Computed values

La5Si3O13 (P63/m); r²SCAN; electron density of states mass 2.0 m_e; effective density of conduction states at 300 K 7.1e+19 per cm³; distance to the next conduction band of its spin 0.02 eV; hole mass 6.3 m_e; hole density of states mass 6.6 m_e; effective density of valence states at 300 K 4.3e+20 per cm³
monoclinic ordered VIrGe0.5Si0.5 (Pm, #6); r²SCAN; electron density of states mass 0.79 m_e; effective density of conduction states at 300 K 1.8e+19 per cm³; distance to the next conduction band 0.01 eV; hole mass 0.96 m_e; hole density of states mass 2.0 m_e; effective density of valence states at 300 K 7.1e+19 per cm³
rhombohedral Fr3K2AgSb2 (R-3m, #166); r2SCAN+rVV10; electron density of states mass 0.17 m_e; effective density of conduction states at 300 K 1.8e+18 per cm³; distance to the next conduction band 0.90 eV; hole mass 1.5 m_e; hole density of states mass 6.8 m_e; effective density of valence states at 300 K 4.5e+20 per cm³
rhombohedral LaNd3O6 (R-3, #148); r²SCAN; electron density of states mass 0.49 m_e; effective density of conduction states at 300 K 8.7e+18 per cm³; distance to the next conduction band 0.42 eV; hole mass 5.9 m_e; hole density of states mass 9.0 m_e; effective density of valence states at 300 K 6.8e+20 per cm³